Relaxed structures from a DFT study of the reaction N-H* + Ge(OMe)4 → N-Ge(OMe)3* + MeOH (first ligand exchange) on β-Si3N4(0001) with 6.0 NH2 and 6.0 NH per nm²

They can include metastable forms, forms that only their symmetry keeps from distorting, and reference structures, such as a clean host or a free molecule. Many lattices were held, and may come from another functional. Learned potentials proposed many of the starting structures, and made any amorphous part.

A slab (4 C, 1 Ge, 57 H, 69 N, 4 O and 45 Si atoms), relaxed in r2SCAN+rVV10 with the first 60 atoms held:
180
Lattice="13.1581 0 0 -6.5791 11.3953 0 0 0 27.5" pbc="T T F"
H 10.907 0.976 6
H 6.859 1.361 6
H 1.971 1.461 6
H 4.328 4.775 6
H 0.28 5.159 6
H 8.55 5.26 6
H -2.251 8.573 6
H 6.859 8.958 6
H 1.971 9.058 6
H 4.546 1.866 6.36
H -0.657 2.727 6.36
H 9.269 3.005 6.359
H -2.033 5.664 6.36
H 5.922 6.525 6.36
H 2.689 6.803 6.359
H 4.546 9.463 6.36
H -0.657 10.323 6.36
H -3.89 10.602 6.359
N 8.772 0 7.197
Si 10.487 0.212 7.197
Si 7.731 1.379 7.197
Si 1.52 2.207 7.197
N -0.203 2.392 7.197
N 4.609 2.426 7.197
N 8.752 2.779 7.197
N 2.193 3.798 7.197
Si 3.908 4.011 7.197
Si 1.152 5.177 7.197
Si 8.099 6.006 7.197
N -1.97 6.225 7.197
N 6.376 6.191 7.197
N 2.173 6.577 7.197
N -4.386 7.597 7.197
Si -2.672 7.809 7.197
Si 7.731 8.975 7.197
Si 1.52 9.804 7.197
N -0.203 9.989 7.197
N 4.609 10.023 7.197
N -4.406 10.375 7.197
N 4.386 0 8.649
N 10.985 1.02 8.649
N 1.97 1.372 8.649
N 6.783 1.406 8.649
Si 5.059 1.591 8.649
Si -1.152 2.42 8.649
Si 9.251 3.586 8.649
N -2.193 3.799 8.649
N 4.406 4.818 8.649
N 0.203 5.205 8.649
N 8.549 5.171 8.649
Si -1.52 5.389 8.649
Si 5.427 6.218 8.649
Si 2.672 7.384 8.649
N 4.386 7.597 8.649
N -2.173 8.617 8.649
N 1.97 8.969 8.649
N 6.782 9.003 8.649
Si 5.059 9.188 8.649
Si -1.152 10.017 8.649
Si -3.908 11.183 8.649
N 8.77 0.001 10.126
Si 10.491 0.203 10.1
Si 7.737 1.394 10.105
Si 1.506 2.207 10.102
N -0.218 2.392 10.094
N 4.62 2.412 10.097
N 8.759 2.794 10.094
N 2.193 3.798 10.13
Si 3.915 3.996 10.101
Si 1.158 5.185 10.1
Si 8.087 6.007 10.101
N -1.962 6.213 10.093
N 6.361 6.19 10.094
N 2.181 6.588 10.091
N -4.386 7.597 10.128
Si -2.665 7.798 10.103
Si 7.739 8.987 10.102
Si 1.506 9.809 10.088
N -0.218 9.985 10.096
N 4.615 10.009 10.102
N -4.398 10.39 10.095
N 10.975 1.016 11.547
Si 2.675 7.392 11.545
N 1.97 8.974 11.537
N 1.956 1.378 11.555
N 6.798 1.418 11.56
Si 5.081 1.588 11.561
Si -1.165 2.411 11.554
Si 9.247 3.601 11.557
N -2.193 3.802 11.646
N 4.407 4.804 11.553
N 0.214 5.22 11.552
N 8.534 5.176 11.554
Si -1.507 5.388 11.555
Si 5.421 6.203 11.556
N -2.172 8.6 11.557
N 6.799 9.008 11.558
Si 5.081 9.186 11.563
Si -1.166 10.002 11.558
Si -3.909 11.201 11.556
N 4.39 0 11.652
N 4.391 7.596 11.658
N -0.157 2.415 12.933
N 4.568 2.459 12.938
N 8.751 2.73 12.937
N 6.426 6.215 12.937
N -2.009 6.255 12.938
N 2.177 6.522 12.933
N -0.15 9.986 12.935
N 4.576 10.075 12.932
N -4.406 10.33 12.939
Si 10.484 0.249 13.022
Si 7.712 1.378 13.04
Si 1.537 2.208 13.019
Si 3.895 4.024 13.015
Si 1.137 5.157 13.015
Si 8.123 6.006 13.018
Si -2.674 7.829 13.029
Si 7.735 8.961 13.017
Si 1.534 9.849 12.952
N 8.776 0.006 13.171
N 2.19 3.801 13.178
N -4.383 7.596 13.176
H 4.182 1.826 13.638
H 9.501 2.689 13.63
H -0.509 3.074 13.628
H -2.425 5.623 13.624
H 2.955 6.407 13.587
H 6.074 6.882 13.623
H -3.644 10.279 13.618
H -0.496 10.586 13.685
H 4.604 9.567 13.81
H 2.96 8.552 14.337
N 10.893 1.146 14.429
N 6.738 1.302 14.442
N 2.1 1.383 14.427
N 4.322 4.948 14.417
N 0.146 5.103 14.425
N 8.679 5.181 14.429
H 1.416 8.047 14.415
N -2.259 8.725 14.437
N 2.001 8.887 14.414
N 6.751 8.902 14.442
H 1.8 0.427 14.563
H 11.871 1.332 14.603
H 6.089 2.051 14.629
H 8.372 4.229 14.575
H 5.306 5.136 14.559
H -0.536 5.836 14.564
H -1.301 8.943 14.692
H 6.243 9.727 14.731
H 7.217 8.495 15.242
H 10.427 0.786 15.254
H 7.199 0.96 15.281
H 2.044 1.917 15.284
H 3.886 4.624 15.272
H 0.632 4.875 15.282
H 8.638 5.723 15.282
H -2.8 8.485 15.257
O 0.176 9.8 15.897
O 3.844 9.608 15.991
Ge 1.989 9.717 16.234
H -1.637 10.554 16.459
O 8.576 0.058 16.718
H 1.835 6.65 16.813
H 0.269 7.497 16.906
C -0.684 10.264 16.919
H 5.058 8.226 16.951
H 5.585 9.924 17.047
C 4.706 9.262 17.056
H 10.571 0.385 17.276
C 1.234 7.354 17.413
H -0.272 11.137 17.437
C 9.545 0.574 17.613
O 1.918 8.573 17.617
H 9.395 1.656 17.673
H -0.878 9.482 17.668
H 4.227 9.346 18.036
H 1.051 6.896 18.389
H 9.432 0.149 18.619

A slab (4 C, 1 Ge, 57 H, 69 N, 4 O and 45 Si atoms), relaxed in r2SCAN+rVV10 with the first 60 atoms held:
180
Lattice="13.1581 0 0 -6.5791 11.3953 0 0 0 27.5" pbc="T T F"
H 10.907 0.976 6
H 6.859 1.361 6
H 1.971 1.461 6
H 4.328 4.775 6
H 0.28 5.159 6
H 8.55 5.26 6
H -2.251 8.573 6
H 6.859 8.958 6
H 1.971 9.058 6
H 4.546 1.866 6.36
H -0.657 2.727 6.36
H 9.269 3.005 6.359
H -2.033 5.664 6.36
H 5.922 6.525 6.36
H 2.689 6.803 6.359
H 4.546 9.463 6.36
H -0.657 10.323 6.36
H -3.89 10.602 6.359
N 8.772 0 7.197
Si 10.487 0.212 7.197
Si 7.731 1.379 7.197
Si 1.52 2.207 7.197
N -0.203 2.392 7.197
N 4.609 2.426 7.197
N 8.752 2.779 7.197
N 2.193 3.798 7.197
Si 3.908 4.011 7.197
Si 1.152 5.177 7.197
Si 8.099 6.006 7.197
N -1.97 6.225 7.197
N 6.376 6.191 7.197
N 2.173 6.577 7.197
N -4.386 7.597 7.197
Si -2.672 7.809 7.197
Si 7.731 8.975 7.197
Si 1.52 9.804 7.197
N -0.203 9.989 7.197
N 4.609 10.023 7.197
N -4.406 10.375 7.197
N 4.386 0 8.649
N 10.985 1.02 8.649
N 1.97 1.372 8.649
N 6.783 1.406 8.649
Si 5.059 1.591 8.649
Si -1.152 2.42 8.649
Si 9.251 3.586 8.649
N -2.193 3.799 8.649
N 4.406 4.818 8.649
N 0.203 5.205 8.649
N 8.549 5.171 8.649
Si -1.52 5.389 8.649
Si 5.427 6.218 8.649
Si 2.672 7.384 8.649
N 4.386 7.597 8.649
N -2.173 8.617 8.649
N 1.97 8.969 8.649
N 6.782 9.003 8.649
Si 5.059 9.188 8.649
Si -1.152 10.017 8.649
Si -3.908 11.183 8.649
Si 10.49 0.203 10.102
Si 7.738 1.391 10.103
Si 1.505 2.208 10.101
N -0.219 2.391 10.094
N 4.618 2.413 10.095
N 8.763 2.789 10.091
N 2.192 3.8 10.128
Si 3.913 3.997 10.1
Si 1.159 5.19 10.101
Si 8.086 6.006 10.099
N -1.959 6.213 10.094
N 6.359 6.189 10.094
N 2.182 6.593 10.098
N -4.385 7.596 10.121
Si -2.665 7.797 10.1
Si 7.74 8.985 10.098
Si 1.506 9.804 10.102
N -0.219 9.986 10.096
N 4.612 10.009 10.093
N -4.4 10.39 10.092
N 2.191 11.393 10.131
N 8.533 5.169 11.548
N 6.793 9.008 11.546
N 4.384 0.001 11.646
N 10.982 1.007 11.554
N 1.955 1.38 11.554
N 6.795 1.422 11.557
Si 5.077 1.586 11.558
Si -1.164 2.407 11.556
Si 9.253 3.599 11.551
N -2.188 3.802 11.644
N 4.403 4.804 11.555
N 0.219 5.224 11.557
Si -1.502 5.39 11.557
Si 5.418 6.204 11.555
Si 2.67 7.398 11.56
N -2.174 8.602 11.552
N 1.957 8.972 11.564
Si 5.078 9.185 11.55
Si -1.168 10.004 11.557
Si -3.914 11.2 11.553
N 4.388 7.596 11.658
N -0.159 2.41 12.936
N 4.563 2.453 12.939
N 8.764 2.725 12.93
N 6.42 6.203 12.938
N -2.006 6.26 12.938
N -0.163 10.005 12.936
N 4.579 10.068 12.924
N -4.418 10.328 12.93
Si 10.477 0.238 13.025
Si 7.721 1.374 13.024
Si 1.534 2.207 13.018
Si 3.894 4.021 13.014
Si 1.139 5.159 13.021
Si 8.118 6 13.009
N 2.175 6.531 12.959
Si -2.687 7.827 13.016
Si 7.725 8.957 13.006
Si 1.528 9.824 13.008
N 8.766 7.588 13.149
N 8.768 0.002 13.175
N 2.19 3.799 13.181
H 4.159 1.819 13.629
H 9.514 2.681 13.621
H -0.516 3.063 13.635
H -2.424 5.627 13.623
H 2.964 6.42 13.602
H 6.1 6.91 13.603
H -3.659 10.269 13.612
H 4.302 9.446 13.675
H -0.526 10.615 13.669
N 10.889 1.118 14.447
N 6.748 1.334 14.442
N 2.096 1.376 14.427
N 4.334 4.936 14.42
N 0.136 5.087 14.424
N 8.685 5.177 14.418
H 1.74 7.978 14.386
N -2.328 8.729 14.431
N 6.755 8.852 14.421
H 5.322 5.133 14.525
N 2.002 8.967 14.479
H 1.774 0.425 14.554
H 11.869 1.275 14.634
H 6.092 2.089 14.581
H 8.381 4.224 14.567
H -0.532 5.831 14.572
H -1.4 9.009 14.718
H 6.084 9.558 14.686
H -2.893 8.484 15.233
H 7.23 8.487 15.235
H 10.396 0.767 15.263
H 7.268 1.119 15.285
H 2.015 1.91 15.282
H 3.94 4.573 15.28
H 0.613 4.83 15.278
H 8.647 5.72 15.271
H 3.77 8.705 15.442
O -0.259 9.957 15.998
Ge 1.486 9.652 16.079
H 5.295 7.111 16.164
O 4.377 8.986 16.151
O 2.226 11.19 16.525
H 1.66 6.637 16.57
H -1.933 10.852 16.724
C 4.829 7.834 16.845
H 0.062 7.331 16.947
C -0.904 10.666 17.043
H 6.159 0.237 17.234
C 1.104 7.258 17.288
H 4.011 7.348 17.389
O 1.709 8.536 17.441
H 5.575 8.166 17.571
H 3.783 10.693 17.818
C 2.88 11.309 17.792
H 9.729 0.967 17.907
H -0.913 10.087 17.976
H 1.12 6.764 18.262
H 2.223 11.017 18.617

A slab (4 C, 1 Ge, 57 H, 69 N, 4 O and 45 Si atoms), relaxed in r2SCAN+rVV10 with the first 60 atoms held:
180
Lattice="13.1581 0 0 -6.5791 11.3953 0 0 0 27.5" pbc="T T F"
H 10.907 0.976 6
H 6.859 1.361 6
H 1.971 1.461 6
H 4.328 4.775 6
H 0.28 5.159 6
H 8.55 5.26 6
H -2.251 8.573 6
H 6.859 8.958 6
H 1.971 9.058 6
H 4.546 1.866 6.36
H -0.657 2.727 6.36
H 9.269 3.005 6.359
H -2.033 5.664 6.36
H 5.922 6.525 6.36
H 2.689 6.803 6.359
H 4.546 9.463 6.36
H -0.657 10.323 6.36
H -3.89 10.602 6.359
N 8.772 0 7.197
Si 10.487 0.212 7.197
Si 7.731 1.379 7.197
Si 1.52 2.207 7.197
N -0.203 2.392 7.197
N 4.609 2.426 7.197
N 8.752 2.779 7.197
N 2.193 3.798 7.197
Si 3.908 4.011 7.197
Si 1.152 5.177 7.197
Si 8.099 6.006 7.197
N -1.97 6.225 7.197
N 6.376 6.191 7.197
N 2.173 6.577 7.197
N -4.386 7.597 7.197
Si -2.672 7.809 7.197
Si 7.731 8.975 7.197
Si 1.52 9.804 7.197
N -0.203 9.989 7.197
N 4.609 10.023 7.197
N -4.406 10.375 7.197
N 4.386 0 8.649
N 10.985 1.02 8.649
N 1.97 1.372 8.649
N 6.783 1.406 8.649
Si 5.059 1.591 8.649
Si -1.152 2.42 8.649
Si 9.251 3.586 8.649
N -2.193 3.799 8.649
N 4.406 4.818 8.649
N 0.203 5.205 8.649
N 8.549 5.171 8.649
Si -1.52 5.389 8.649
Si 5.427 6.218 8.649
Si 2.672 7.384 8.649
N 4.386 7.597 8.649
N -2.173 8.617 8.649
N 1.97 8.969 8.649
N 6.782 9.003 8.649
Si 5.059 9.188 8.649
Si -1.152 10.017 8.649
Si -3.908 11.183 8.649
N 8.77 0 10.126
Si 10.49 0.205 10.103
Si 7.737 1.393 10.106
Si 1.505 2.207 10.102
N -0.22 2.39 10.095
N 4.619 2.41 10.097
N 8.759 2.793 10.092
N 2.193 3.797 10.129
Si 3.915 3.995 10.1
Si 1.158 5.185 10.1
Si 8.087 6.006 10.101
N -1.961 6.214 10.092
N 6.361 6.19 10.093
N 2.181 6.588 10.089
N -4.386 7.597 10.127
Si -2.666 7.797 10.1
Si 7.74 8.986 10.101
Si 1.507 9.808 10.093
N -0.218 9.985 10.096
N 4.615 10.01 10.1
N -4.398 10.389 10.095
Si 2.674 7.394 11.544
N 1.963 8.973 11.546
N 10.975 1.012 11.555
N 1.952 1.376 11.556
N 6.801 1.418 11.561
Si 5.085 1.588 11.562
Si -1.167 2.408 11.557
Si 9.247 3.601 11.554
N -2.192 3.801 11.643
N 4.411 4.8 11.552
N 0.214 5.219 11.552
N 8.534 5.177 11.553
Si -1.506 5.386 11.553
Si 5.419 6.201 11.553
N -2.175 8.6 11.555
N 6.798 9.006 11.557
Si 5.079 9.183 11.557
Si -1.167 10.001 11.554
Si -3.91 11.201 11.555
N 4.389 -0.001 11.654
N 4.391 7.594 11.651
N -0.158 2.424 12.937
N 4.562 2.455 12.939
N 8.752 2.73 12.929
N 6.426 6.212 12.934
N -2.015 6.252 12.935
N 2.187 6.509 12.923
N -0.157 9.983 12.935
N 4.572 10.068 12.927
N -4.408 10.326 12.938
Si 10.478 0.243 13.033
Si 7.721 1.377 13.046
Si 1.536 2.21 13.018
Si 3.897 4.024 13.016
Si 1.14 5.156 13.014
Si 8.121 5.999 13.021
Si -2.679 7.823 13.022
Si 7.733 8.958 13.014
Si 1.532 9.837 12.979
N 8.771 -0.001 13.172
N 2.193 3.799 13.176
N 8.772 7.592 13.182
H 4.138 1.824 13.621
H 9.48 2.712 13.645
H -0.498 3.096 13.626
H -2.427 5.617 13.621
H 2.955 6.417 13.592
H 6.054 6.846 13.638
H -3.649 10.279 13.62
H -0.53 10.564 13.681
H 4.653 9.552 13.794
H 1.476 7.955 14.326
N 10.912 1.124 14.442
N 2.105 1.382 14.426
N 4.328 4.944 14.416
N 0.148 5.111 14.426
N 8.675 5.172 14.428
H 2.942 8.606 14.368
N -2.252 8.722 14.433
N 1.955 8.856 14.418
N 6.747 8.93 14.448
N 6.821 1.389 14.487
H -0.526 5.86 14.525
H 1.795 0.428 14.559
H 11.887 1.362 14.559
H 6.021 1.987 14.615
H 8.358 4.227 14.594
H 5.313 5.092 14.59
H -1.28 8.908 14.645
H 6.331 9.807 14.736
H 6.887 0.613 15.133
H 7.226 8.517 15.24
H 10.522 0.697 15.277
H 2.029 1.919 15.28
H 3.844 4.671 15.262
H 0.68 5.008 15.282
H 8.685 5.718 15.279
H -2.749 8.436 15.267
O 0.27 10.178 15.918
O 3.497 10.057 16.091
H -1.648 10.712 16.32
Ge 1.83 9.385 16.41
O 1.733 7.623 16.702
H 5.021 8.845 16.811
C -0.755 10.414 16.879
C 4.515 9.792 17.044
H 5.254 10.601 16.998
H -0.984 9.512 17.458
H 8.162 0.534 17.607
H -0.495 11.211 17.581
H 1.643 6.005 17.928
C 1.731 7.092 18.02
H 4.124 9.732 18.064
O 1.754 9.906 18.159
C 1.947 11.28 18.419
H 9.587 0.126 18.572
H 2.656 7.327 18.557
H 0.893 7.468 18.614
H 7.984 0.149 19.334

A slab (4 C, 1 Ge, 57 H, 69 N, 4 O and 45 Si atoms), relaxed in r2SCAN+rVV10 with the first 60 atoms held:
180
Lattice="13.1581 0 0 -6.5791 11.3953 0 0 0 27.5" pbc="T T F"
H 10.907 0.976 6
H 6.859 1.361 6
H 1.971 1.461 6
H 4.328 4.775 6
H 0.28 5.159 6
H 8.55 5.26 6
H -2.251 8.573 6
H 6.859 8.958 6
H 1.971 9.058 6
H 4.546 1.866 6.36
H -0.657 2.727 6.36
H 9.269 3.005 6.359
H -2.033 5.664 6.36
H 5.922 6.525 6.36
H 2.689 6.803 6.359
H 4.546 9.463 6.36
H -0.657 10.323 6.36
H -3.89 10.602 6.359
N 8.772 0 7.197
Si 10.487 0.212 7.197
Si 7.731 1.379 7.197
Si 1.52 2.207 7.197
N -0.203 2.392 7.197
N 4.609 2.426 7.197
N 8.752 2.779 7.197
N 2.193 3.798 7.197
Si 3.908 4.011 7.197
Si 1.152 5.177 7.197
Si 8.099 6.006 7.197
N -1.97 6.225 7.197
N 6.376 6.191 7.197
N 2.173 6.577 7.197
N -4.386 7.597 7.197
Si -2.672 7.809 7.197
Si 7.731 8.975 7.197
Si 1.52 9.804 7.197
N -0.203 9.989 7.197
N 4.609 10.023 7.197
N -4.406 10.375 7.197
N 4.386 0 8.649
N 10.985 1.02 8.649
N 1.97 1.372 8.649
N 6.783 1.406 8.649
Si 5.059 1.591 8.649
Si -1.152 2.42 8.649
Si 9.251 3.586 8.649
N -2.193 3.799 8.649
N 4.406 4.818 8.649
N 0.203 5.205 8.649
N 8.549 5.171 8.649
Si -1.52 5.389 8.649
Si 5.427 6.218 8.649
Si 2.672 7.384 8.649
N 4.386 7.597 8.649
N -2.173 8.617 8.649
N 1.97 8.969 8.649
N 6.782 9.003 8.649
Si 5.059 9.188 8.649
Si -1.152 10.017 8.649
Si -3.908 11.183 8.649
N 8.77 0.001 10.127
Si 10.491 0.204 10.1
Si 7.737 1.394 10.105
Si 1.506 2.208 10.101
N -0.218 2.393 10.092
N 4.619 2.411 10.096
N 8.76 2.793 10.094
N 2.193 3.798 10.129
Si 3.914 3.996 10.101
Si 1.158 5.187 10.101
Si 8.087 6.006 10.101
N -1.962 6.213 10.093
N 6.361 6.189 10.093
N 2.181 6.59 10.092
N -4.386 7.597 10.126
Si -2.666 7.798 10.102
Si 7.74 8.986 10.101
Si 1.506 9.809 10.09
N -0.219 9.985 10.097
N 4.614 10.009 10.1
N -4.399 10.39 10.095
N 10.978 1.015 11.547
Si 2.675 7.393 11.547
N 1.968 8.975 11.542
N 1.955 1.379 11.555
N 6.798 1.419 11.56
Si 5.081 1.587 11.561
Si -1.164 2.413 11.552
Si 9.247 3.6 11.558
N -2.192 3.803 11.645
N 4.407 4.803 11.553
N 0.215 5.225 11.554
N 8.532 5.174 11.554
Si -1.506 5.39 11.555
Si 5.42 6.201 11.554
N -2.174 8.6 11.555
N 6.797 9.007 11.556
Si 5.079 9.182 11.558
Si -1.167 10.001 11.559
Si -3.91 11.201 11.557
N 4.389 -0.001 11.652
N 4.39 7.593 11.653
N -0.155 2.428 12.93
N 4.565 2.459 12.937
N 8.755 2.727 12.938
N 6.424 6.21 12.937
N -2.012 6.257 12.938
N 2.176 6.53 12.939
N -0.153 9.986 12.937
N 4.566 10.066 12.925
N -4.41 10.329 12.939
Si 10.485 0.245 13.02
Si 7.712 1.376 13.04
Si 1.539 2.214 13.018
Si 3.897 4.026 13.016
Si 1.139 5.164 13.017
Si 8.121 6.003 13.019
Si -2.679 7.829 13.026
Si 7.731 8.96 13.015
Si 1.532 9.849 12.957
N 8.777 0.006 13.171
N 2.192 3.807 13.177
N 8.769 7.594 13.173
H 4.174 1.827 13.636
H 9.499 2.688 13.637
H -0.497 3.102 13.616
H -2.431 5.623 13.62
H 2.954 6.421 13.596
H 6.066 6.868 13.628
H -3.647 10.276 13.617
H -0.504 10.592 13.68
H 4.617 9.56 13.801
N 10.929 1.126 14.427
N 6.734 1.293 14.44
N 2.102 1.388 14.425
N 4.325 4.947 14.418
N 0.145 5.104 14.425
N 8.683 5.177 14.425
H 1.4 8.062 14.446
H 2.941 8.587 14.392
N -2.275 8.729 14.431
N 1.975 8.909 14.442
N 6.743 8.911 14.441
H 11.912 1.351 14.513
H 1.807 0.431 14.559
H 6.075 2.035 14.618
H 8.372 4.227 14.578
H 5.309 5.123 14.571
H -0.546 5.83 14.557
H -1.317 8.928 14.704
H 6.269 9.757 14.729
H -2.833 8.501 15.243
H 7.209 8.501 15.241
H 10.593 0.65 15.258
H 7.194 0.957 15.285
H 2.043 1.92 15.283
H 3.872 4.641 15.27
H 0.63 4.885 15.285
H 8.672 5.716 15.28
O 0.087 9.659 15.964
O 3.749 9.849 16.022
Ge 1.904 9.752 16.257
H -1.392 11.051 16.325
O 8.289 0.092 16.731
C -0.84 10.258 16.847
H 5.54 10.179 16.966
H 9.149 1.905 17.103
H 4.911 8.514 17.115
C 4.629 9.575 17.095
H 10.273 0.544 17.242
H -1.56 9.503 17.193
C 9.243 0.863 17.43
H 0.213 7.54 17.352
O 2.061 8.508 17.537
H -0.362 10.703 17.725
C 0.931 7.876 18.109
H 4.198 9.816 18.073
H 9.062 0.815 18.511
H 1.293 7.006 18.666
H 0.403 8.536 18.808

A slab (4 C, 1 Ge, 57 H, 69 N, 4 O and 45 Si atoms), relaxed in r2SCAN+rVV10 with the first 60 atoms held:
180
Lattice="13.1581 0 0 -6.5791 11.3953 0 0 0 27.5" pbc="T T F"
H 10.907 0.976 6
H 6.859 1.361 6
H 1.971 1.461 6
H 4.328 4.775 6
H 0.28 5.159 6
H 8.55 5.26 6
H -2.251 8.573 6
H 6.859 8.958 6
H 1.971 9.058 6
H 4.546 1.866 6.36
H -0.657 2.727 6.36
H 9.269 3.005 6.359
H -2.033 5.664 6.36
H 5.922 6.525 6.36
H 2.689 6.803 6.359
H 4.546 9.463 6.36
H -0.657 10.323 6.36
H -3.89 10.602 6.359
N 8.772 0 7.197
Si 10.487 0.212 7.197
Si 7.731 1.379 7.197
Si 1.52 2.207 7.197
N -0.203 2.392 7.197
N 4.609 2.426 7.197
N 8.752 2.779 7.197
N 2.193 3.798 7.197
Si 3.908 4.011 7.197
Si 1.152 5.177 7.197
Si 8.099 6.006 7.197
N -1.97 6.225 7.197
N 6.376 6.191 7.197
N 2.173 6.577 7.197
N -4.386 7.597 7.197
Si -2.672 7.809 7.197
Si 7.731 8.975 7.197
Si 1.52 9.804 7.197
N -0.203 9.989 7.197
N 4.609 10.023 7.197
N -4.406 10.375 7.197
N 4.386 0 8.649
N 10.985 1.02 8.649
N 1.97 1.372 8.649
N 6.783 1.406 8.649
Si 5.059 1.591 8.649
Si -1.152 2.42 8.649
Si 9.251 3.586 8.649
N -2.193 3.799 8.649
N 4.406 4.818 8.649
N 0.203 5.205 8.649
N 8.549 5.171 8.649
Si -1.52 5.389 8.649
Si 5.427 6.218 8.649
Si 2.672 7.384 8.649
N 4.386 7.597 8.649
N -2.173 8.617 8.649
N 1.97 8.969 8.649
N 6.782 9.003 8.649
Si 5.059 9.188 8.649
Si -1.152 10.017 8.649
Si -3.908 11.183 8.649
N 8.77 0 10.125
Si 10.491 0.204 10.102
Si 7.738 1.393 10.103
Si 1.505 2.207 10.102
N -0.22 2.39 10.095
N 4.619 2.412 10.095
N 8.76 2.794 10.093
N 2.193 3.798 10.129
Si 3.914 3.996 10.1
Si 1.158 5.185 10.1
Si 8.087 6.007 10.101
N -1.961 6.213 10.094
N 6.361 6.19 10.094
N 2.182 6.588 10.09
N -4.386 7.597 10.127
Si -2.665 7.797 10.103
Si 7.74 8.986 10.102
Si 1.506 9.809 10.088
N -0.218 9.985 10.095
N 4.615 10.009 10.103
N -4.399 10.39 10.094
Si 2.676 7.391 11.544
N 1.969 8.973 11.539
N 4.39 0 11.646
N 10.973 1.011 11.552
N 1.955 1.379 11.555
N 6.8 1.418 11.556
Si 5.083 1.587 11.558
Si -1.166 2.407 11.557
Si 9.249 3.602 11.555
N -2.191 3.801 11.647
N 4.407 4.803 11.554
N 0.215 5.219 11.553
N 8.535 5.176 11.553
Si -1.505 5.388 11.556
Si 5.422 6.201 11.557
N -2.172 8.601 11.556
N 6.8 9.008 11.559
Si 5.082 9.185 11.563
Si -1.167 10.003 11.554
Si -3.908 11.204 11.553
N 4.392 7.594 11.658
N -0.159 2.406 12.937
N 4.57 2.457 12.934
N 8.754 2.729 12.933
N 6.428 6.214 12.939
N -2.006 6.257 12.939
N 2.181 6.516 12.932
N -0.154 9.988 12.93
N 4.578 10.07 12.937
N -4.403 10.333 12.935
Si 10.481 0.245 13.03
Si 7.713 1.378 13.035
Si 1.537 2.204 13.022
Si 3.896 4.019 13.014
Si 1.138 5.154 13.016
Si 8.126 6.006 13.019
Si -2.671 7.83 13.03
Si 7.74 8.966 13.015
Si 1.527 9.848 12.954
N 8.772 0.003 13.166
N 2.191 3.797 13.178
N -4.381 7.597 13.176
H 4.199 1.823 13.642
H 9.499 2.693 13.63
H -0.516 3.052 13.64
H -2.42 5.624 13.625
H 2.961 6.401 13.584
H 6.071 6.872 13.63
H -3.644 10.287 13.618
H -0.498 10.584 13.685
H 4.658 9.565 13.812
H 2.951 8.553 14.309
N 10.879 1.121 14.448
N 6.742 1.317 14.439
N 2.102 1.382 14.43
N 4.326 4.936 14.417
N 0.15 5.103 14.427
N 8.687 5.179 14.425
H 1.425 8.016 14.373
N -2.258 8.728 14.438
N 1.989 8.871 14.41
N 6.771 8.918 14.452
H 1.798 0.429 14.574
H 6.116 2.083 14.637
H 8.38 4.229 14.58
H 5.31 5.122 14.562
H -0.532 5.836 14.571
H 11.849 1.299 14.664
H -1.304 8.965 14.691
H 6.3 9.756 14.769
H 7.258 8.495 15.232
H 10.345 0.822 15.259
H 7.205 0.959 15.268
H 2.054 1.92 15.285
H 3.887 4.617 15.272
H 0.63 4.863 15.284
H 8.682 5.72 15.279
H -2.802 8.499 15.259
O 0.179 9.934 15.825
H 3.748 7.303 15.989
O 3.803 9.395 16.225
Ge 1.962 9.688 16.249
H -1.586 10.838 16.307
H 5.305 8.021 16.405
O 8.757 0.04 16.62
C 4.23 8.097 16.59
H -0.051 7.723 16.849
C -0.672 10.493 16.805
H 1.332 6.632 17.117
H -0.211 11.349 17.311
H 10.668 0.108 17.472
C 0.796 7.509 17.516
H 4.025 7.881 17.644
H -0.947 9.754 17.572
C 9.636 0.413 17.677
O 1.665 8.611 17.657
H 9.589 1.502 17.767
H 0.403 7.246 18.503
H 2.75 11.364 18.631
